BaLa2Te3 [P-3m1] was studied in Eliashberg theory (on r²SCAN's linear response, with PBEsol's spin-orbit correction), where its electronic heat capacity coefficient calculated with r2SCAN, after any correction for spin-orbit interaction equals 9.42 mJ/(mol K²), its anisotropic Eliashberg T_c (r2SCAN, with any spin-orbit correction) equals 0.0 K, its electron-phonon coupling parameter λ_el-ph equals 0.32, its T_c (isotropic Migdal–Eliashberg) equals 0.0 K, its λ⟨ω²⟩ (r2SCAN, with any SOC correction) equals 36 meV² and its Allen-Dynes logarithmic average frequency ω_ln (r2SCAN, any SOC correction included) equals 9.4 meV. Nb2Se [P4/nmm] was studied in r²SCAN with the coupling to phonons, where its electronic heat capacity coefficient calculated with r2SCAN, after any correction for spin-orbit interaction equals 8.51 mJ/(mol K²). Within Eliashberg theory (on r²SCAN's linear response, with PBEsol's spin-orbit correction), Sc3SbTe2 [Immm] is found to have an electronic heat capacity coefficient calculated with r2SCAN, after any correction for spin-orbit interaction of 12.38 mJ/(mol K²), an anisotropic Eliashberg T_c (r2SCAN, with any spin-orbit correction) of 0.2 K, an electron-phonon coupling parameter λ_el-ph of 0.38, a T_c (isotropic Migdal–Eliashberg) of 0.2 K, a London magnetic penetration depth of the defect-free crystal (r2SCAN plus any SOC correction) of 56 nm and a ξ_0 (clean limit, r2SCAN + any SOC correction) of 2812 nm. Y6Al2N [Fm-3m] was studied in r²SCAN with the coupling to phonons, where its electronic heat capacity coefficient calculated with r2SCAN, after any correction for spin-orbit interaction equals 31.75 mJ/(mol K²).